formula  space group  theory  result
Mg-Zn-In compound Mg2ZnIn3  Cm, monoclinic  r2SCAN  field gradient Vzz (Zn) 2.84 ×10²¹ V/m²; field gradient's asymmetry (Zn) 0.33; quadrupole coupling size (Zn) 8.39 MHz; highest NQR line (Zn) 2.46 MHz
Th-Pt-Cu-Al compound Th2Pt3CuAl4  P-4m2, tetragonal  r2SCAN  net spin moment (with spin-orbit coupling) 0.24 μB per formula unit
paramontroseite vanadium dioxide  -  r2SCAN+U  elastic constant (C11) 329 GPa; elastic constant (C12) 159 GPa; elastic constant (C13) 128 GPa; elastic constant (C22) 352 GPa; elastic constant (C23) 69.5 GPa; elastic constant (C33) 135 GPa
lithium manganese oxide Li5Mn6O12  P1, triclinic  r2SCAN+U  electron density of states mass 6.1 m_e; effective density of conduction states at 300 K 3.8e+20 per cm³; distance to the next conduction band of its spin 0.30 eV; hole mass 4.5 m_e; hole density of states mass 6.6 m_e; effective density of valence states at 300 K 4.2e+20 per cm³
K3Na3VCl8  R-3m  r2SCAN+U+rVV10 shifted to the HSE06 gap  onset of direct absorption at 1 per μm 6.52 eV; theoretical onset above band gap 2.36 eV; onset of direct absorption at 10 per μm 6.92 eV; direct absorption at 589 nm 0.00 per μm; efficiency of an ideal solar cell 0.5 μm thick by direct absorption 0.0 %
Rb3PuSb2Te6  C2/m  r2SCAN+rVV10  hole mass (along a) 1.4 m_e; hole mass (along b) 39 m_e
C20H32Ag2N6O6P2  P-1, triclinic  r2SCAN+rVV10  mean Bader charge (Ag) 0.46 e; mean Bader charge (C) 0.27 e; mean Bader charge (P) 1.63 e; mean Bader charge (O) -1.26 e; mean Bader charge (N) -1.06 e; mean Bader charge (H) 0.13 e
K3As2Te4  C2/c, monoclinic  r2SCAN+rVV10  mean Bader basin volume (K) 23.5 Å³; mean Bader basin volume (As) 25.5 Å³; mean Bader basin volume (Te) 54.5 Å³